gaseous Hdmap, name: 1-dimethylamino-2-propanol by ωB97X-D3(BJ) -> shortest C-H bond length 1.100 Å, longest C-H bond length 1.111 Å, shortest C-C bond length 1.520 Å, longest C-C bond length 1.531 Å, C-O bond length 1.420 Å, O-H bond length 0.971 Å
gaseous NiPr⁻, doublet, anion of: isopropylnitrene by ωB97X-D3(BJ) -> shortest C-H bond length 1.095 Å, longest C-H bond length 1.138 Å, C-C bond length 1.544 Å, C-N bond length 1.406 Å